1. LiBGeS4 (space group I-4): PET-OMat-S+D3(BJ) (machine-learned potential) stiffness matrix element C44 33.93 GPa, VRH Poisson's ratio 0.286, v$_L$ (polycrystal) 5.237 km/s, S-wave velocity of the polycrystalline material 2.869 km/s, θ$_D$ from the mean sound velocity 360.0 K
2. AlIn$_2$Sb$_2$As (space group I$\bar{4}$m2, no. 119): PET-OMAD-S (machine-learned potential) stiffness matrix element C44 31.49 GPa, VRH Poisson's ratio 0.286, theoretical Vickers hardness (H$_v$, empirical model) 3.663 GPa, v$_L$ (polycrystal) 3.939 km/s, S-wave velocity of the polycrystalline material 2.157 km/s, θ$_D$ from the mean sound velocity 229.1 K
3. SiGe (space group P$\bar{3}$m1, no. 164), under uniaxial strain of +3.6% in the [0001] direction: DFT (PBEsol) stiffness matrix element C44 41.01 GPa, ΔE vs. the undeformed cell 14.50 meV/atom, applied uniaxial stress (σ > 0 for tension) 5.919 GPa, VRH Poisson's ratio 0.209, v$_L$ (polycrystal) 6.030 km/s, S-wave velocity of the polycrystalline material 3.659 km/s
4. dolomite MgCaC$_2$O$_6$ (space group R$\bar{3}$, no. 148): PET-OMAD-S (machine-learned potential) stiffness matrix element C44 39.28 GPa, VRH Poisson's ratio 0.293, v$_L$ (polycrystal) 7.271 km/s, S-wave velocity of the polycrystalline material 3.931 km/s, θ$_D$ from the mean sound velocity 594.1 K [expt.: C44 = 39.8 GPa (dolomite, 298 K), Poisson's ratio = 0.3 (dolomite), longitudinal speed of sound = 6.93 km/s (dolomite, isotropic polycrystalline average), transverse speed of sound = 4.23 km/s (dolomite), Debye temperature = 602.5 K (single crystal, 298 K, from elastic constants, Hill average from single-crystal elastic constants, ultrasonic pulse)]